Computed values

EAM (force field) gives Fe5Co4Pt [P4/mmm] (remark: doubtful: it relaxed to a cell whose proportions differ from the given one's by over 8%) a lowest optical phonon at the zone centre (negative if imaginary) of 75.30 cm⁻¹.
SevenNet-l3i5 (machine-learned potential) gives Mn2MgB2 [Cmmm] a lowest optical phonon at the zone centre (negative if imaginary) of 194.3 cm⁻¹.